Computed values

rock salt calcium sulfide, (001) surface, 8.5 Å thick film | AM05 (remark: doubtful) | EA 2.7 eV
monoclinic AlGaO3 [C2/m, #12], (001) surface, 16.7 Å thick film | DFT (PBE) | EA 4.9 eV